Simulation summary

According to DFT-r2SCAN, rhombohedral Ni<sub>2</sub>CuSn<sub>4</sub> (#166) has a formation energy per atom of -0.1 eV atom⁻¹.